First-principles data

With r²SCAN+rVV10, we obtain for a neutral Co-on-Ca antisite in CaLaCo4 in F-43m (24-atom cell) a density of states N(E) averaged over approximately E$_{F}$ ± 0.4 eV of 0.828 states/eV per atom, a spin polarization near E$_{F}$ of -61.98 %, a net magnetic moment of the simulation cell (spin only) of 22.19 Bohr magnetons and a maximum local spin moment of 1.764 Bohr magnetons.